According to PBEsol, a ZrIrGa₂(110) slab in Cmcm, No. 63 (thickness t = 7.7 Å) has an electron work function of 3.55 eV.
According to r²SCAN+D3(BJ)-ATM, the neutral O self-interstitial in SrCuO₆I in P312, No. 149 (27-atom host supercell) has a net spin magnetic moment per cell of 6 μB and a maximum local spin moment of 1.021 μB.
According to MACE-MPA-0 (machine-learned potential), Ga₂GeSe in I4̄2d, No. 122 has an incompressibility of 46 GPa.
At the vdW-DF3-opt1 level, Cu₂HgSiS₂Te₂ in C2, No. 5 shows a calculated energy of the lowest unoccupied state relative to the highest occupied state of 0.058 eV.
At the HSE06 level, the (001) surface of Pd8AuSn2 in C2/m (12.1 Å film) shows a calculated E_g of 0.00 eV.
According to mBEEF, Pt₂Cu in C2/m, No. 12 has a D(E) averaged from about 0.4 eV below to about 0.4 eV above E_F of 0.814 states/eV per atom.
At the HSEsol level, Pd₇CuAs₂ in I4/mmm, No. 139 shows a D(E) averaged from about 0.2 eV below to about 0.2 eV above E_F of 0.349 states/eV per atom.
At the r²SCAN+D4 level, Cd₂Hg₃ZnS₆ in P3m1, No. 156 shows a calculated largest spacing between adjacent energy levels near the Fermi level of 0.572 eV and a calculated energy of the lowest unoccupied state relative to the highest occupied state of 0.572 eV.
At the LDA level, Ta4CrCo7 in P2/m (far pair) shows a D(E) averaged from about 0.4 eV below to about 0.4 eV above E_F of 1.341 states/eV per atom.
According to r²SCAN, half-Heusler TiIrAs (remark: doubtful) has an average electron effective mass of 0.24 m₀.
At the PBEsol+SOC level, a (112̄0) slab of gadolinia (ca. 7 Å thick, outermost gadolinium exchanged for gallium) shows a maximum local spin moment of 6.722 μB and a largest magnitude of the atomic orbital moment μ_L of 0.017 μB.
At the PBEsol level, Hf substituting for Zr (3-fold site) in Zr3C2Sn in P63/mmc (1 in 18) shows a D(E) averaged from about 0.4 eV below to about 0.4 eV above E_F of 0.266 states/eV per atom.
According to r²SCAN+SOC, a Ca₃IrIn₃Ge₂(101̄0) slab in P6̄2m, No. 189 (thickness t = 19.0 Å) has a D(E) averaged from about 0.2 eV below to about 0.2 eV above E_F of 0.578 states/eV per atom.
At the HSE06 level, Ge substituting for Sb (site 4 of 4) in Ga5Al2Sb7 in I-4m2 (1 in 14) shows an energy of substitution of 0.99 eV.
According to HSE06, Mn₃Al₈CdSi in P1, No. 1 (close dopant pair) (remark: doubtful: it includes the strain energy of another functional's geometry) has a pairwise interaction energy ΔE_int (positive = repulsive) of -5.220 eV.
At the r²SCAN level, the neutral Ga vacancy (site 2 of 2) in Ga₂Al₂BAs₅ in R3m, No. 160 (40-atom supercell, elemental reference states) (remark: doubtful) shows a formation energy E_f of 3.24 eV.
According to HSE06, A15 Cr₃Ir has a D(E) averaged from about 0.4 eV below to about 0.4 eV above E_F of 0.872 states/eV per atom.
At the v2-sregTM level, a CoSn(101̄0) slab in P6₃/mmc, No. 194 (thickness t = 13.3 Å) shows an electron work function of 4.32 eV.
According to TM, Ba on the Cs site in Cs₂AgF₅ in P4/mmm, No. 123 (12.5% Ba doping) (remark: doubtful: the cells may be in different spin or electronic states, so their differences needn't come from the stated change) has a net spin magnetic moment per cell of 5 μB and a maximum local spin moment of 0.595 μB.
According to r²SCAN50, Li on the Hg site in HgZn₂SSe₂ in P3m1, No. 156 (site fraction 1/4) (remark: doubtful) has a calculated largest spacing between adjacent energy levels near the Fermi level of 2.922 eV, a net spin magnetic moment per cell of 0.000 μB and a maximum local spin moment of 0.000 μB.
At the PBEsol level, a (101̄1) slab of Au₄InGa₂ (~11 Å thick, indexed on the ordered crystal's axes) shows a D(E) averaged from about 0.2 eV below to about 0.2 eV above E_F of 0.330 states/eV per atom.
According to PBEsol, a TaWMo₄(100) slab in Cmmm, No. 65 (thickness t = 6.7 Å) has a D(E) averaged from about 0.2 eV below to about 0.2 eV above E_F of 1.081 states/eV per atom.
At the PBEsol level, Ru on the Fe site (site 1 of 6) in Fe₆Pt₂PdNi in P4mm, No. 99 (8.33% Ru doping) (remark: doubtful) shows a D(E) averaged from about 0.4 eV below to about 0.4 eV above E_F of 0.972 states/eV per atom, a spin polarization around the Fermi energy of -18.11 %, a net spin magnetic moment per cell of 25.45 μB and a maximum local spin moment of 2.854 μB.
At the WC level, a Sc₃PdAl₃Si₂(101̄0) slab in P6̄2m, No. 189 (thickness t = 11.4 Å) (remark: doubtful: it includes the strain energy of another functional's geometry) shows a surface energy per unit area of 1.58 J/m2.